Calculated properties

- initially bare Si(100), with buckled dimers (p(2×2)), after adsorbing 0.8 HBr per nm², removal of one surface atom as SiBr(g), 1.18 nm² cell: rev-vdW-DF2//r2SCAN+rVV10 (remark: not checked against measurements; an upper bound) removal energy (at the easiest site found, with any ligands taken from the surface) 5.83 eV
- surface formed by adsorbing HBr on bare rutile TiO2(110) at an areal density of 7.8 nm⁻², removal of one surface atom as H2O(g), 1.15 nm² surface cell: RPBE//r2SCAN+rVV10 (remark: not checked against measurements; an upper bound; sensitive to the slab's thickness) removal energy (at the easiest site found, with any ligands taken from the surface) 0.45 eV
- initially bare Si0.5Ge0.5(100), with buckled dimers (p(2×2)), after adsorbing 9.8 Br per nm², removal of one surface atom as GeBr4(g), 1.23 nm² surface cell: HSE06//r2SCAN+rVV10 (remark: not checked against measurements; a rebuilt layer, which a real surface needn't reach; an upper bound; one random arrangement of the alloy) removal energy (at the easiest site found, with any ligands taken from the surface) 1.38 eV
- Ru(0001) slab, initially bare, with F surface coverage of 7.9 atoms per square nanometre, removal of one surface atom as RuF5(g), 0.76 nm² surface cell: RPBE//r2SCAN+rVV10 (remark: not checked against measurements; an upper bound) removal energy (at the easiest site found, with any ligands taken from the surface) 5.07 eV
- initially bare Al(111), after adsorbing 10.9 S per nm², removal of one surface atom as Al(g), 0.83 nm² cell: rev-vdW-DF2//r2SCAN+rVV10 (remark: not checked against measurements; a rebuilt layer, which a real surface needn't reach; an upper bound) removal energy (at the easiest site found, with any ligands taken from the surface) 4.00 eV
- initially clean (100) surface of TiN after 1.4 N per nm² have each been replaced by 2 O, removal of one surface atom as TiO(g), 0.71 nm² surface cell: rev-vdW-DF2//r2SCAN+rVV10 (remark: not checked against measurements; a rebuilt layer, which a real surface needn't reach; an upper bound) removal energy (at the easiest site found, with any ligands taken from the surface) 6.80 eV
- initially clean Ge(100)-p(2×2) with buckled dimers after adsorption of 6.3 F atoms per nm², removal of one surface atom as GeF2(g), 1.28 nm² surface cell: r2SCAN+rVV10 (remark: not checked against measurements; an upper bound) removal energy (at the easiest site found, with any ligands taken from the surface) 2.93 eV
- amorphous HfO2, initial OH coverage 6.7 nm⁻², adsorbed HCl amount 5.0 nm⁻², removal of one surface atom as H2O(g), 1.20 nm² surface cell: r2SCAN+rVV10 (remark: not checked against measurements; a rebuilt layer, which a real surface needn't reach; an upper bound; one patch of a glass that a learned potential made) removal energy (at the easiest site found, with any ligands taken from the surface) 0.91 eV
- fluorinated monoclinic ZrO2(001), with 7.5 bridging F per nm², after adsorbing 7.5 HF per nm², removal of one surface atom as H2O(g), 1.07 nm² cell: HSE06//r2SCAN+rVV10 (remark: not checked against measurements; a rebuilt layer, which a real surface needn't reach; an upper bound) removal energy (at the easiest site found, with any ligands taken from the surface) 0.72 eV
- W(110) slab, initially bare, with Cl surface coverage of 7.1 atoms per square nanometre, removal of one surface atom as W(g), 0.85 nm² surface cell: r2SCAN+rVV10 (remark: not checked against measurements; an upper bound) removal energy (at the easiest site found, with any ligands taken from the surface) 9.02 eV
- MoS2 monolayer after replacement of 5.7 S/nm² with 2 O per S, removal of one surface atom as SO2(g), 1.40 nm² surface cell: HSE06//r2SCAN+rVV10 (remark: not checked against measurements; a rebuilt layer, which a real surface needn't reach; an upper bound) removal energy (at the easiest site found, with any ligands taken from the surface) 1.88 eV
- initially clean NiAl(110) after adsorption of 8.7 H atoms per nm², removal of one surface atom as AlH3(g), 0.92 nm² surface cell: rev-vdW-DF2//r2SCAN+rVV10 (remark: not checked against measurements; an upper bound) removal energy (at the easiest site found, with any ligands taken from the surface) 4.14 eV
- initially bare wurtzite ZnO(10-10) after replacing 0.7 O per nm² by 2 F apiece, removal of one surface atom as ZnF2(g), 1.34 nm² surface cell: HSE06//r2SCAN+rVV10 (remark: not checked against measurements; an upper bound) removal energy (at the easiest site found, with any ligands taken from the surface) 3.68 eV
- Pt(111) slab, initially bare, with O surface coverage of 11.2 atoms per square nanometre, removal of one surface atom as Pt(g), 0.80 nm² surface cell: r2SCAN+rVV10 (remark: not checked against measurements; a rebuilt layer, which a real surface needn't reach; an upper bound; r2SCAN+rVV10's magnetism here may be an artefact) removal energy (at the easiest site found, with any ligands taken from the surface) 6.57 eV
- α-quartz SiO2(0001) with 9.7 geminal silanols per nm², after adsorbing 1.4 HCl per nm², removal of one surface atom as H2O(g), 1.44 nm² cell: RPBE//r2SCAN+rVV10 (remark: not checked against measurements; an upper bound) removal energy (at the easiest site found, with any ligands taken from the surface) 0.53 eV
- Mo(110) slab, initially bare, with Cl surface coverage of 3.6 atoms per square nanometre, removal of one surface atom as Mo(g), 0.84 nm² surface cell: rev-vdW-DF2//r2SCAN+rVV10 (remark: not checked against measurements; an upper bound) removal energy (at the easiest site found, with any ligands taken from the surface) 7.68 eV
- Cu(100) slab, initially bare, with Br surface coverage of 7.9 atoms per square nanometre, removal of one surface atom as CuBr2(g), 1.01 nm² surface cell: RPBE//r2SCAN+rVV10 (remark: not checked against measurements; an upper bound) removal energy (at the easiest site found, with any ligands taken from the surface) 1.43 eV
- restructured amorphous InGaZnO4 surface bearing OH groups following uptake of 6.9 HCl per nm², removal of one surface atom as GaCl3(g), 1.16 nm² surface cell: rev-vdW-DF2//r2SCAN+rVV10 (remark: not checked against measurements; a rebuilt layer, which a real surface needn't reach; an upper bound; one patch of a glass that a learned potential made) removal energy (at the easiest site found, with any ligands taken from the surface) 4.01 eV
- rearranged form of hydroxylated hexagonal La2O3(0001), with OH, after replacing 7.5 OH per nm² by Cl, removal of one surface atom as LaCl3(g), 1.20 nm² cell: rev-vdW-DF2//r2SCAN+rVV10 (remark: not checked against measurements; a rebuilt layer, which a real surface needn't reach; an upper bound) removal energy (at the easiest site found, with any ligands taken from the surface) 5.17 eV
- NH2/NH-bearing a-Si3N4 + 3.4 HCl(ads)/nm² in a rearranged geometry, removal of one surface atom as SiCl4(g), 1.16 nm² surface cell: RPBE//r2SCAN+rVV10 (remark: not checked against measurements; a rebuilt layer, which a real surface needn't reach; an upper bound; one patch of a glass that a learned potential made) removal energy (at the easiest site found, with any ligands taken from the surface) 2.49 eV
- initially clean InP(110) after adsorption of 10.9 H atoms per nm², removal of one surface atom as InH3(g), 1.47 nm² surface cell: r2SCAN+rVV10 (remark: not checked against measurements; a rebuilt layer, which a real surface needn't reach; an upper bound) removal energy (at the easiest site found, with any ligands taken from the surface) 3.27 eV
- HF/β-Ga2O3(010) (reconstructed, initially bare, HF coverage 7.3 nm⁻²), removal of one surface atom as H2O(g), 1.37 nm² surface cell: HSE06//r2SCAN+rVV10 (remark: not checked against measurements; a rebuilt layer, which a real surface needn't reach; an upper bound) removal energy (at the easiest site found, with any ligands taken from the surface) 1.32 eV
- bare diamond(100), with symmetric dimers (2×1), removal of one surface atom as C(g), 1.01 nm² surface cell: RPBE//r2SCAN+rVV10 (remark: not checked against measurements; an upper bound; its electronic state is in doubt; r2SCAN+rVV10's magnetism here may be an artefact) removal energy (at the easiest site found, with any ligands taken from the surface) 9.75 eV
- surface of amorphous Al2O3, initially clean, with HF adsorbed at an areal density of 7.2 nm⁻², removal of one surface atom as AlF3(g), 1.11 nm² surface cell: RPBE//r2SCAN+rVV10 (remark: not checked against measurements; a rebuilt layer, which a real surface needn't reach; an upper bound; one patch of a glass that a learned potential made) removal energy (at the easiest site found, with any ligands taken from the surface) 2.74 eV